First-principles data

## Ge4Si (I-4m2)
PET-OMat-S (machine-learned potential) results
formation energy: 0.0 eV/atom

## titanium dioxide (P42/nmc, No. 137), constrained to the HfO2 lattice
vdW-DF-cx results
theoretical smallest direct gap: 2.092 eV
lab value: unstrained TiO2 (anatase, I41/amd): smallest direct gap 3.5 eV

## Ga2AlN3 (Cc)
PBE+D3(BJ) results
remark: doubtful: it includes the strain energy of another functional's geometry
formation energy: -0.9 eV/atom

## In2NP (P-6m2, No. 187)
PBE+D3 results
mean Fermi velocity: 2.289 10⁵ m/s

## Rb4TiPtF12 (P-3m1)
PET-MAD-S 1.6+D3(BJ) (machine-learned potential) results
formation energy: -3.0 eV/atom

## ordered Hf0.5Zr0.5SSe (Pm, No. 6)
PBE+D3(BJ) results
shortest distance from Zr to its first shell of neighbours: 2.553 Å
longest distance from Zr to its first shell of neighbours: 2.691 Å

## V2MnSi (vanadium manganese silicide) (Fm-3m, No. 225)
PET-OMat-S (machine-learned potential) results
formation energy: -0.2 eV/atom

## SnZnO2 (tin zinc oxide) (P4mm, No. 99)
mBJ results
hole mass (harmonic mean over directions): 1.401 m_e

## Ti3InN4 (titanium indium nitride) (Pm-3m, No. 221)
DFT (PBE) results
volume: 11 Å³/atom

## Sn5Si7 (tin silicide) (P3m1, No. 156)
GFN1-xTB (tight binding) results
volume: 26 Å³/atom

## Ag4FCl3 (P4/mmm, No. 123), under biaxial strain of +0.5% in the (110) plane
SevenNet-0 (machine-learned potential) results
energy relative to the unstrained cell: 0.052 meV/atom
mean in-plane stress, positive in tension: 0.076 GPa

## PbSi7C8 (R3m, No. 160)
PET-OMAD-S (machine-learned potential) results
shear modulus (Hill average): 141.5 GPa
Young's modulus (Hill average): 341.4 GPa
elastic constant C11: 408.1 GPa
elastic constant C12: 106.4 GPa
elastic constant C13: 62.79 GPa
elastic constant C33: 464.6 GPa

## NaPSeTe (R3m, No. 160)
DFT (PBEsol) results
mean electron effective mass: 0.13 m_e

## AlGaHfMoO8 (Cm, No. 8), under biaxial strain of -2.4% in the (010) plane
DFT (PBEsol) results
energy relative to the unstrained cell: 16.29 meV/atom
mean in-plane stress, positive in tension: -8.906 GPa

## ordered Ta0.5Nb0.5W (P2/m, No. 10)
DFT (PBEsol) results
lowest optical phonon at the zone centre (negative if imaginary): 140.4 cm⁻¹

## HfZr3O8 (I-42m), at 3 GPa
DFT (PBE) results
remark: doubtful
hole mass (harmonic mean over directions): 1.572 m_e

## AlB3N4 (Imm2, No. 44), pressure: 1.5 GPa
r2SCAN+D3(BJ) results
longest distance from B to its first shell of neighbours: 1.507 Å
change in volume: -3.929 %

## ordered Sc0.5In0.5N (R-3m, No. 166), +1.5% strain applied along the [0001] axis
optB88-vdW results
hole mass (harmonic mean over directions): 0.436 m_e

## SbBr4 (Cmmm)
PET-OMat-S (machine-learned potential) results
remark: doubtful: it includes the strain energy of another functional's geometry
formation energy: -0.6 eV/atom

## CuMg4As3 (copper magnesium arsenide) (P-6m2, No. 187)
r2SCAN meta-GGA results
density of states within about 0.2 eV of the Fermi level: 0.100 states/eV per atom

## HfMoSTe3 (P3m1, No. 156)
DFT (PBE) results
density of states within about 0.2 eV of the Fermi level: 0.332 states/eV per atom

## CSi3 (P-4m2, No. 115), pressure: 9 GPa
DFT (PBE) results
lowest optical phonon at the zone centre (negative if imaginary): 171.5 cm⁻¹

## intermetallic AlCu (P4/mmm, No. 123), under biaxial strain of +1% in the (110) plane
PET-OMAD-S (machine-learned potential) results
remark: doubtful: it relaxed to a cell whose proportions differ from the given one's by over 8%
lowest optical phonon at the zone centre (negative if imaginary): 205.5 cm⁻¹

## intermetallic AlCo (P-6m2, No. 187)
LDA (VWN) results
net magnetic moment: 0.3 μB/atom